First-principles data

compound & space group & functional & remark & result \\
\hline
Al3MgY & Cmcm & DFT-r2SCAN & - & electron occupation of the 4d subshell per yttrium atom 2.4; EF-referenced center of mass of the occupied Y 4d partial DOS -2.19 eV; electron occupation of the 3p subshell per aluminum atom 2.4; EF-referenced center of mass of the occupied Al 3p partial DOS -2.92 eV \\
Al5Rh2Sr & Immm & DFT-r2SCAN & - & 44 component of the elastic stiffness tensor in Voigt notation 37.1 GPa; 55 component of the elastic stiffness tensor in Voigt notation 44.9 GPa; 66 component of the elastic stiffness tensor in Voigt notation 58.4 GPa \\
GePd3 & Pm-3m & DFT-r2SCAN & - & mean atoms-in-molecules (AIM) basin volume for Pd 15.2 Å³; mean atoms-in-molecules (AIM) basin volume for Ge 13.5 Å³ \\
CaCu2Ga4Ni & R-3m & DFT-r2SCAN & - & average QTAIM charge of Ca 1.39 e; average QTAIM charge of Ni -0.35 e; average QTAIM charge of Cu -0.33 e; average QTAIM charge of Ga -0.10 e \\
Ca4In5La & P4/mmm & DFT-r2SCAN & metallic, and in good metals electrons carry most of the heat & B/G 1.85; longitudinal wave velocity 3.71 km/s; transverse sound velocity 2.08 km/s; average sound speed v_avg 2.32 km/s; Debye temp. 225 K; amorphous limit of the lattice thermal conductivity 0.47 W/m-K \\
Cs2HgS2 & Pbam & r²SCAN+rVV10 & - & average electron effective mass 0.72 m0 \\
CuCr(PO4)2 & P21/m & r²SCAN+U & - & density of states effective mass for electrons 7.9 m0; effective density of states for electrons at T = 300 K 5.6e+20 per cm³; energy separation to the next conduction band of the same spin 0.00 eV; hole effective mass 2.5 m0; hole DOS effective mass 4.4 m0; effective DOS Nv (T = 300 K) 2.3e+20 per cm³ \\
Ag3CsHfS4 & P-43m & r²SCAN+rVV10 & - & electron occupation of the 5p subshell per cesium atom 6.0; cesium 5p band centre (filled states only, valence band top at zero) -7.67 eV; electron occupation of the 4d subshell per silver atom 9.8; silver 4d band centre (filled states only, valence band top at zero) -3.09 eV; electron occupation of the 5d subshell per hafnium atom 2.9; electron occupation of the 3p subshell per sulfur atom 4.8 \\